[r²SCAN+U] trigonal K3NiNp2O9 (space group P-3m1): sizes of spin moments (with spin-orbit coupling, Ni) = 1.68 μB, sizes of spin moments (with spin-orbit coupling, Np) = 0.55 μB
[r2SCAN meta-GGA] ThAu2In (space group Fm-3m): elastic constant (C11) = 140 GPa, elastic constant (C12) = 96.1 GPa, elastic constant (C44) = 20.9 GPa
[r²SCAN+U] trigonal K3MgNi2F9 (space group P-3m1): volume = 12.8 Å³ per atom
[r²SCAN+rVV10] monoclinic YZrSe3 (space group C2): elastic constant (C44) = 39.2 GPa, elastic constant (C55) = 38.7 GPa, elastic constant (C66) = 38.8 GPa, elastic constant (C15) = -16.9 GPa, elastic constant (C25) = 14.1 GPa, elastic constant (C35) = -1.8 GPa
[r²SCAN+rVV10] monoclinic GeMoTe6 (space group C2/m): mean Bader charge (Ge) = 0.29 e, mean Bader charge (Mo) = 0.79 e, mean Bader charge (Te) = -0.18 e
[r2SCAN meta-GGA] orthorhombic Ba2Sr3Ca6 (space group Immm): volume = 51.6 Å³ per atom
[r2SCAN meta-GGA] monoclinic Nb2W6Mo3 (space group C2/m): volume = 16.1 Å³ per atom
[r²SCAN+rVV10] monoclinic Y5SnS5 (space group C2/m): nearest neighbours (Y–S) = 2.73 Å, nearest neighbours (Y–Sn) = 2.83 Å
[r2SCAN meta-GGA] Rb2UO4 (space group I4/mmm): mean Bader charge (Rb) = 0.86 e, mean Bader charge (U) = 2.96 e, mean Bader charge (O) = -1.17 e
[HSE06 hybrid DFT] orthorhombic RbAgMgSe2 (space group Cmme): calculated band gap = 2.84 eV
[r2SCAN meta-GGA] tetragonal Sr2RhO4 (space group I4/mmm): width of hyperbolic range = 0.94 eV, mean interband ε2 from 800 to 2500 nm = 0.30
[r2SCAN meta-GGA] hexagonal Ca2Pt3Cu (space group P63/mmc): electrons per atom (filled shells, Pt 5d) = 9.3, band centre from the Fermi level (filled shells, Pt 5d) = -3.24 eV, electrons per atom (filled shells, Cu 3d) = 9.8, band centre from the Fermi level (filled shells, Cu 3d) = -2.74 eV